When Fe on Ga's site next to Si on Ga's site in β-Ga2O3 [C2/m] (charge +1, spin 5/2, on the Ga site with 4 O at a mean 1.84 Å and the Ga site with 6 O at a mean 2.00 Å, about Cs symmetry, nucleus: Fe with 6 O at 1.95 to 2.12 Å, part of the defect and with the most spin) is calculated with DD-PBE0 on HSE06 geometries, the net spin on the atom (in its Voronoi cell) is 4.327 electrons.
We ran rev-vdW-DF2 on the reaction Ni(iPr-dad)2* → Ni(CH3CH(CH3)NCHCHNC(CH3)CH3)(iPr-dad)* + H* on Ni(111) (iPr-dad: 1,4-diisopropyl-1,4-diazabutadiene) (remark: this method puts whole depositions too far uphill; close to its periodic image, so may depend on the cell's size) and found that its reaction energy (each species adsorbed separately) is -0.85 eV.
We ran r²SCAN with semicore states on an O atom (bonded to 3 In and 1 Zn at 1.97 to 2.36 Å) in non-crystalline In-Zn oxide of metal composition In:Zn = 5:1 (melt-quench model no. 6, without defects) (remark: such values missed their lab check; a learned potential made the glass) and found that its quadrupole coupling C_Q of ¹⁷O is 4.19 MHz.
We ran HSE06 on r²SCAN geometries on ZnTe (F-43m) with N on 6.25% of the Te sites (1.1×10²¹ cm⁻³) (periodic array of neutral dopants, at the undoped r2SCAN+rVV10 lattice, no spin-orbit coupling) (remark: this method missed its lab check) and found that its rise of the absorption edge is -0.144 eV, its optical effective mass of the holes is 0.565 m_e and its unscreened plasma energy is 1.65 eV.
When a shorted capacitor of polar (Pca21) HfO2 (001) between Mo(110) electrodes (8 cation planes thick, bcc Mo strained to fit the film, abrupt single-domain model, polarization counted from cubic fluorite, with 1 O removed for each outermost cation at its top interface, polarized away from the top interface, planes counted from the interface that the polarization points away from) is calculated with r²SCAN+rVV10 (remark: not checked against measurements), the density of states at the Fermi level in cation plane 1 is 0.28 per eV per cation, the density of states at the Fermi level in cation plane 2 is 0.012 per eV per cation, the density of states at the Fermi level in cation plane 3 is 0.0010 per eV per cation, the density of states at the Fermi level in cation plane 4 is 7.6e-05 per eV per cation, the density of states at the Fermi level in cation plane 5 is 5.1e-05 per eV per cation and the density of states at the Fermi level in cation plane 6 is 0.00062 per eV per cation.
We ran r²SCAN on r²SCAN+rVV10 geometries on the adsorbed product of the step O-H* + O-GaMe2* → (O)2GaMe* + CH4 (earlier: GaMe3 binds at O-H and loses Me as CH4) on hydroxylated rutile SnO2(110), with 4.7 terminal OH and 4.7 bridging OH per nm² (coverage 0.78 per nm²) (remark: the product may have lower forms) and found that its shift of the vacuum level by the adsorbate (relative to the adsorbate-free surface) is -0.24 eV.
When the (In_Hf–H_i) defect complex in m-HfO2 (charge -1, spin 1/2, about C1 symmetry, nucleus: Hf with 7 O at 2.10 to 2.24 Å and 1 H at 2.38 Å, with the most spin) is calculated with r²SCAN on HSE06 geometries (remark: this charge is never the stable one), the net spin on the atom (in its Voronoi cell) is 0.280 electrons.
We ran optB88-vdW//rev-vdW-DF2 on the step in which adsorbed MoCl5 and adsorbed SiCl3 react to give adsorbed MoCl4 and adsorbed SiCl4 on Si-terminated Mo5Si3(110) (remark: this method puts whole depositions too far uphill; a bond is so stretched that an adsorbate may be little more than its pieces) and found that its reaction energy (each species adsorbed separately) is 0.39 eV.
When the gas-phase proton-transfer ligand exchange between MoO2I2 and HN(CH3)2 forming MoO2(N(CH3)2)I + HI is calculated with transition-state theory with Eckart tunneling on PW6B95-D3(BJ)//ωB97X-D3(BJ) (remark: the same calculation in ωB97M-V missed its lab check on rates), the log10 of the rate constant in cm³ molecule⁻¹ s⁻¹ (100 °C, high-pressure limit) is -19.9, the log10 of the rate constant in cm³ molecule⁻¹ s⁻¹ (200 °C, high-pressure limit) is -18.7, the log10 of the rate constant in cm³ molecule⁻¹ s⁻¹ (300 °C, high-pressure limit) is -17.9 and the log10 of the rate constant in cm³ molecule⁻¹ s⁻¹ (400 °C, high-pressure limit) is -17.4.
We ran hybrid DFT (HSE06) on the (Al_Si–C_Si) defect complex in alpha-quartz SiO2 (minimum-energy configuration at every charge state) (remark: not checked against measurements) and found that its change in formation energy at a hydrostatic volume change of -1.5% (charge -1, Fermi level at the valence band top) is -58 meV, its change in formation energy at a hydrostatic volume change of +1.5% (charge -1, Fermi level at the valence band top) is 56 meV, its change in formation energy at -2% biaxial strain in the (001) plane (charge -1, Fermi level at the valence band top) is -121 meV, its change in formation energy at +2% biaxial strain in the (001) plane (charge -1, Fermi level at the valence band top) is 106 meV, its change in formation energy at -1% strain under uniaxial stress along [100] in the most favourable orientation (charge -1, Fermi level at the valence band top) is -58 meV and its change in formation energy at +1% strain under uniaxial stress along [100] in the most favourable orientation (charge -1, Fermi level at the valence band top) is -21 meV.
When the gas-phase ligand-exchange reaction Ti(CH3)Cl3 + AlCl3 → TiCl4 + Al(CH3)Cl2 is calculated with CCSD(T)//ωB97X-D3(BJ) (remark: not checked against measurements), the reaction enthalpy at 298 K is -15.6 kJ/mol.
When crystalline Si3Ge (P-4m2) with 7.5×10²⁰ cm⁻³ of O impurities at 6.25% Ge-site occupancy (ordered alloy, periodic array of neutral dopants, at the undoped r2SCAN lattice, site symmetry mm2, no spin-orbit coupling) is calculated with DFT (r2SCAN) (remark: not checked against measurements), the shift of the conduction band edge on doping (aligned at the host's cores) is 0.217 eV, the spectral weight kept by the conduction band edge is 82 % and the share of the conduction band edge on O is 4.0 %.
When an O atom (bonded to 4 In; 3.56 Å from the defect) at an O vacancy holding two H (charge 0; as two H on metals; the missing O was bonded to 4 In; nearest metals In at 2.1 Å, In at 2.3 Å, In at 2.4 Å, In at 2.8 Å and Zn at 3.7 Å) in non-crystalline In-Zn oxide of metal composition In:Zn = 2:1 is calculated with DFT (r2SCAN) (remark: not checked against measurements; a learned potential made the glass; with the core hole its sign may differ), the initial-state O 1s binding-energy shift (relative to its element's mean in the defect-free film) is -0.14 eV and the initial-state O 1s binding-energy shift (relative to the same atom without the defect) is 0.10 eV.
When Zn_i at the a-SiO2/a-InGaZnO4 interface (model no. 2) (site in a-SiO2 at 0.7 Å from interface no. 1, coordinated by 4 O in the +2 state and by 4 O in the 0 state) is calculated with HISS (remark: one site in one model; includes a wider rearrangement of the stack; the same calculation in HSE06 missed its lab check), the effective correlation energy U (charge +1) is -1.46 eV.
When hexagonal wurtzite-phase CdSe, space group P6₃mc (No. 186), with Cl on 6.25% of the Se sites (1.1×10^21 cm^-3) (ordered doping with neutral centers, lattice parameters constrained to undoped r2SCAN+rVV10 values, excluding spin-orbit coupling) is calculated with TASK on r²SCAN geometries (remark: the same calculation in HSE06 missed its lab check), the computed change in the band gap (undoped host with as many electrons in jellium) is -0.087 eV, the rise of the absorption edge (undoped host with as many electrons in jellium) is 1.340 eV, the optical effective mass (undoped host with as many electrons in jellium) is 0.468 m_e and the unscreened plasma energy (undoped host with as many electrons in jellium) is 1.80 eV.
We ran LAK on r²SCAN geometries on an O atom (bonded to 3 In and 1 Zn at 1.98 to 2.33 Å) in amorphous phase of In-Ga-Zn-O with 2:3:1 cation stoichiometry (melt-quench model no. 8, without defects) (remark: such values missed their lab check; a learned potential made the glass) and found that its quadrupole coupling C_Q of ¹⁷O is 2.91 MHz.